Calculated properties

Compound & Space group & Case & Functional & Result \\
\hline
CsFeS2 & Immm & +3% biaxial strain in the (001) plane, other dimensions held & DFT-PBE & average nearest-neighbour interatomic distance 2.566 angstrom; shortest Fe nearest-neighbour distance 2.224 angstrom; first-shell Fe bond distance (max.) 2.242 angstrom \\
HfSSe & No. 156 & uniaxial ε_[0001] = +4.5%, ε$_⊥$ = 0 & PBE+D3(BJ) & average nearest-neighbour interatomic distance 2.583 angstrom; shortest Hf nearest-neighbour distance 2.537 angstrom; first-shell Hf bond distance (max.) 2.673 angstrom \\
vacancy-ordered double perovskite Cl$_6$Cs$_2$Ti & - & under +0.75% shear between [110] and [001] & DFT-PBEsol & average nearest-neighbour interatomic distance 2.619 angstrom; shortest Cl nearest-neighbour distance 2.340 angstrom; first-shell Cl bond distance (max.) 2.341 angstrom \\
MgSSeSn & No. 160 & lattice parameters set to MgPbSSe values & DFT-PBEsol & average nearest-neighbour interatomic distance 2.765 angstrom; ⟨d$_{NN}$⟩ (Sn site, 6-fold coordination) 2.955 angstrom \\
AlPO4 & P63mc & +2.4% biaxial strain in the (0001) plane, other dimensions held & DFT-PBE & average nearest-neighbour interatomic distance 1.581 angstrom; shortest Al nearest-neighbour distance 1.761 angstrom; first-shell Al bond distance (max.) 1.778 angstrom \\
Th2S3-type Ti2O3 & Pnma & +3% biaxial strain in the (001) plane, other dimensions held & DFT-PBE & average nearest-neighbour interatomic distance 2.062 angstrom; shortest O nearest-neighbour distance 2.015 angstrom; first-shell O bond distance (max.) 2.246 angstrom \\
WMo7N8 & P3m1 & +1% biaxial strain in the (0001) plane, other dimensions held & DFT-r2SCAN & average nearest-neighbour interatomic distance 2.148 angstrom; shortest N nearest-neighbour distance 2.121 angstrom; first-shell N bond distance (max.) 2.240 angstrom \\
GeSc2Te4 & - & sheet, +2.4% biaxial strain in its plane & rev-vdW-DF2 & average nearest-neighbour interatomic distance 2.864 angstrom; thickness excluding van der Waals radii 10.76 angstrom; shortest Te nearest-neighbour distance 2.804 angstrom; first-shell Te bond distance (max.) 3.058 angstrom \\
monoclinic CoGe & - & under +1.5% shear between [010] and [100] & DFT-PBE & average nearest-neighbour interatomic distance 2.390 angstrom; shortest Co nearest-neighbour distance 2.366 angstrom; first-shell Co bond distance (max.) 2.731 angstrom \\
PdSe$_2$ & No. 164 & lattice parameters set to PdTe$_2$ values & rev-vdW-DF2 & average nearest-neighbour interatomic distance 2.626 angstrom; ⟨d$_{NN}$⟩ (Se site, 3-fold coordination) 2.626 angstrom \\
TiSe2 & - & sheet, on the lattice of SnSe2 & DFT-PBE & average nearest-neighbour interatomic distance 2.638 angstrom; thickness excluding van der Waals radii 2.806 angstrom; ⟨d$_{NN}$⟩ (Ti site, 6-fold coordination) 2.638 angstrom \\
GeSi & No. 12 & under biaxial strain of +1.5% in the (100) plane, other dimensions fixed & DFT-PBE & average nearest-neighbour interatomic distance 2.420 angstrom; shortest Si nearest-neighbour distance 2.384 angstrom; first-shell Si bond distance (max.) 2.462 angstrom \\
Bi$_2$HfO$_6$Pb & No. 146 & lattice parameters set to PbBi$_2$TiO$_6$ values & DFT (LDA) & average nearest-neighbour interatomic distance 2.137 angstrom; ⟨d$_{NN}$⟩ (Hf site, 6-fold coordination) 2.072 angstrom \\
ZrWTi2C4 & R-3m & +3% biaxial strain in the (0001) plane, other dimensions held & DFT-PBEsol & average nearest-neighbour interatomic distance 2.228 angstrom; shortest Ti nearest-neighbour distance 2.218 angstrom; first-shell Ti bond distance (max.) 2.233 angstrom \\
GeNi & No. 62 & lattice parameters set to NiSi values & DFT-PBEsol & average nearest-neighbour interatomic distance 2.266 angstrom; ⟨d$_{NN}$⟩ (Ge site, 8-fold coordination) 2.425 angstrom \\
CGe$_2$Sn$_3$ & No. 156 & under biaxial strain of -3.6% in the (0001) plane, other dimensions fixed & rev-vdW-DF2 & average nearest-neighbour interatomic distance 2.355 angstrom; shortest Ge nearest-neighbour distance 1.909 angstrom; first-shell Ge bond distance (max.) 2.778 angstrom \\
Hf2ZrMoN4 & P3m1 & +2.4% uniaxial strain along [11-20], other dimensions held & DFT-PBEsol & average nearest-neighbour interatomic distance 2.243 angstrom; shortest N nearest-neighbour distance 2.211 angstrom; first-shell N bond distance (max.) 2.356 angstrom \\
Mo$_2$TaW$_3$ & No. 38 & under +4.5% shear between [100] and [001] & DFT-r2SCAN & average nearest-neighbour interatomic distance 2.682 angstrom; shortest W nearest-neighbour distance 2.668 angstrom; first-shell W bond distance (max.) 3.211 angstrom \\
Al$_2$CuRu & No. 38 & under biaxial strain of -3% in the (001) plane, other dimensions fixed & DFT-PBEsol & average nearest-neighbour interatomic distance 2.501 angstrom; shortest Cu nearest-neighbour distance 2.521 angstrom; first-shell Cu bond distance (max.) 2.993 angstrom \\
Al4Te2SeS & P3m1 & +3% biaxial strain in the (0001) plane, other dimensions held & PBE+D3(BJ) & average nearest-neighbour interatomic distance 2.547 angstrom; shortest Se nearest-neighbour distance 2.528 angstrom; first-shell Se bond distance (max.) 2.528 angstrom \\
Cd2SSe & P-4m2 & +2% uniaxial strain along [100], other dimensions held & DFT-PBE & average nearest-neighbour interatomic distance 2.622 angstrom; shortest Cd nearest-neighbour distance 2.598 angstrom; first-shell Cd bond distance (max.) 2.690 angstrom \\
In6GaP7 & R3m & on the lattice of In6GaAs7 & DFT-PBEsol & average nearest-neighbour interatomic distance 2.592 angstrom; ⟨d$_{NN}$⟩ (P site, 4-fold coordination) 2.613 angstrom \\
Ba3GeSe4 & Pm-3m & on the lattice of Ba3GeS4 & DFT-PBEsol & average nearest-neighbour interatomic distance 3.096 angstrom; ⟨d$_{NN}$⟩ (Se site, 6-fold coordination) 3.096 angstrom \\
MgHg2Te3 & I-4m2 & -2.4% uniaxial strain along [110], other dimensions held & DFT-PBEsol & average nearest-neighbour interatomic distance 2.780 angstrom; shortest Mg nearest-neighbour distance 2.763 angstrom; first-shell Mg bond distance (max.) 2.763 angstrom \\
AsNb$_2$P & No. 44 & under biaxial strain of -2.25% in the (001) plane, other dimensions fixed & DFT (LDA) & average nearest-neighbour interatomic distance 2.487 angstrom; shortest P nearest-neighbour distance 2.468 angstrom; first-shell P bond distance (max.) 2.486 angstrom \\
Al$_2$O$_6$PbZr & No. 44 & under biaxial strain of -4.5% in the (010) plane, other dimensions fixed & DFT-PBEsol & average nearest-neighbour interatomic distance 1.914 angstrom; shortest Pb nearest-neighbour distance 2.266 angstrom; first-shell Pb bond distance (max.) 2.452 angstrom \\
Cl$_2$I$_2$NaSb & No. 156 & lattice parameters set to AgSbCl$_2$I$_2$ values & PBE+D3(BJ) & average nearest-neighbour interatomic distance 2.879 angstrom; ⟨d$_{NN}$⟩ (Na site, 6-fold coordination) 2.992 angstrom \\
AlW & No. 187 & lattice parameters set to TiAl values & DFT-PBE & average nearest-neighbour interatomic distance 2.855 angstrom; ⟨d$_{NN}$⟩ (W site, 12-fold coordination) 2.867 angstrom \\
karrooite (MgTi2O5) & Cmcm & +2% biaxial strain in the (001) plane, other dimensions held & DFT-PBE & average nearest-neighbour interatomic distance 1.924 angstrom; shortest Mg nearest-neighbour distance 2.062 angstrom; first-shell Mg bond distance (max.) 2.235 angstrom \\
MoS$_4$Ta & No. 187 & under +0.75% shear between [1$\bar{1}$00] and [11$\bar{2}$0] & PBE+D3(BJ) & average nearest-neighbour interatomic distance 2.430 angstrom; shortest Mo nearest-neighbour distance 2.412 angstrom; first-shell Mo bond distance (max.) 2.418 angstrom \\
MoN$_4$NbTaW & No. 25 & under +3% shear between [100] and [010] & DFT-r2SCAN & average nearest-neighbour interatomic distance 2.175 angstrom; shortest Nb nearest-neighbour distance 2.198 angstrom; first-shell Nb bond distance (max.) 2.254 angstrom \\
CdSnO3 & R32 & on the lattice of ZnSnO3 & DFT-PBEsol & average nearest-neighbour interatomic distance 2.037 angstrom; ⟨d$_{NN}$⟩ (Cd site, 6-fold coordination) 2.207 angstrom \\